* KCN4HO5 [Cc], neutral vacant N site (site 3 of 4), 24-atom host supercell: PBEsol+SOC total spin magnetic moment of the cell 1 Bohr magnetons, highest spin moment of any atom 0.396 Bohr magnetons, highest atom-resolved orbital moment mL in absolute value 0.001 Bohr magnetons
* HfV2O6 [C2/m], vanadium-site Sb, substitution level 1/6: r²SCAN total spin magnetic moment of the cell 4 Bohr magnetons, highest spin moment of any atom 0.791 Bohr magnetons
* open-framework Si (Si24) [Cmcm], substitutional Te atom (site 2 of 3), substitution level 1/36: HSE06 (remark: doubtful) total spin magnetic moment of the cell 0.000 Bohr magnetons
* InGa4NAs4 [Cm], neutral vacant Ga site (site 3 of 4), 30-atom host supercell: B3PW91 (remark: doubtful: the moment doesn't fit the electron count, so bands are partly filled on this k-mesh) total spin magnetic moment of the cell 1.5 Bohr magnetons, highest spin moment of any atom 0.089 Bohr magnetons
* Na2PbMnCl6 [R3], Sb substituting for Mn, 1 in 4: SOGGA total spin magnetic moment of the cell 16 Bohr magnetons, highest spin moment of any atom 4.403 Bohr magnetons
* Ag2CO3 [P21/m], Ag-site Ni, substitution level 1/12: r²SCAN total spin magnetic moment of the cell 1 Bohr magnetons, highest spin moment of any atom 0.949 Bohr magnetons
* RbScIn2Cl6 [R3], neutral vacant Rb site, 40-atom host supercell: PBEsol total spin magnetic moment of the cell 1 Bohr magnetons, highest spin moment of any atom 0.345 Bohr magnetons
* CaNi4O8 [R-3m], Ni-site As (site 1 of 2), substitution level 1/8: r²SCAN+rVV10 total spin magnetic moment of the cell 5 Bohr magnetons, highest spin moment of any atom 1.691 Bohr magnetons
* Y3MnAlPS6 [P1], intermediate pair: PBEsol (remark: not the ground state) total spin magnetic moment of the cell 4 Bohr magnetons, highest spin moment of any atom 1.900 Bohr magnetons
* Na2H6PtO6 [P-3], Na-site Sr, 25% Sr doping: PBEsol+SOC total spin magnetic moment of the cell 0.988 Bohr magnetons, highest spin moment of any atom 0.540 Bohr magnetons, highest atom-resolved orbital moment mL in absolute value 0.154 Bohr magnetons
* Ca2CoNi3P4 [P-4m2], neutral Ca vacancy, 40-atom cell: r²SCAN (remark: doubtful) total spin magnetic moment of the cell 7.332 Bohr magnetons
* L12 MnNi3, Ni-site As, substitution level 1/24: PBEsol (remark: doubtful) total spin magnetic moment of the cell 36.67 Bohr magnetons